Calculated properties

According to r²SCAN with HSE06 band edges, V on Cu's site in BaSrCu2Se2F2 (P4mm) (in the growth that favours it most) has an E$_{form}$ at the VBM (q = -4) of 13.64 eV.

At the r²SCAN with HSE06 band edges level, a strontium interstitial ($\mathrm{Sr_{i}}$) in SrCaSi (strontium calcium silicide) (Pnma) (in the growth that favours it most) (remark: further charges may be stable) shows an E$_{form}$ at the VBM (q = +2) of 1.33 eV and an E$_{form}$ at the VBM (q = +1) of 2.16 eV.

According to r²SCAN with HSE06 band edges, an iron dopant on a hafnium site ($\mathrm{Fe_{Hf}}$) in Sr$_{2}$Hf$_{3}$O$_{8}$ (strontium hafnium oxide) (C2/m) (site 4h at 0 0.26 0.5, in the growth that favours it most) has an E$_{form}$ at the VBM (q = +2) of -1.31 eV, an E$_{form}$ at the VBM (q = +1) of -0.89 eV, an E$_{form}$ at the VBM (q = 0) of 0.95 eV, an E$_{form}$ at the VBM (q = -1) of 2.98 eV, an E$_{form}$ at the VBM (q = -2) of 7.03 eV and an E$_{form}$ at the VBM (q = -3) of 12.90 eV.

According to r²SCAN with HSE06 band edges, C on O's site in Sc2WO6 (P42/mnm) (site 8j at 0.31 0.31 0.35, in the growth that favours it most) (remark: further charges may be stable) has an E$_{form}$ at the VBM (q = +2) of -0.39 eV.

According to r²SCAN with HSE06 band edges, Er on Hf's site in Hf3O3N2 (Cmcm) (site 4c at 0 0.19 0.25, in the growth that favours it most) (remark: further charges may be stable) has an E$_{form}$ at the VBM (q = 0) of 2.74 eV and an E$_{form}$ at the VBM (q = -1) of 3.20 eV.

At the r²SCAN with HSE06 band edges level, a chlorine dopant on an oxygen site ($\mathrm{Cl_{O}}$) in fergusonite lanthanum niobate (site 8f at 0.24 0.47 0.18, in the growth that favours it most) (remark: further charges may be stable) shows an E$_{form}$ at the VBM (q = +1) of -1.99 eV.

According to r²SCAN with HSE06 band edges, a gallium dopant on a zinc site ($\mathrm{Ga_{Zn}}$) in ZnO (zinc(II) oxide) (in the growth that favours it most) (remark: further charges may be stable) has an E$_{form}$ at the VBM (q = 0) of -0.08 eV.

At the r²SCAN with HSE06 band edges level, La on Ba's site in Ba3SrZn2W2O12 (R3m) (site 3a at 0 0 0.5, in the growth that favours it most) (remark: further charges may be stable) shows an E$_{form}$ at the VBM (q = +1) of -3.03 eV and an E$_{form}$ at the VBM (q = 0) of 0.82 eV.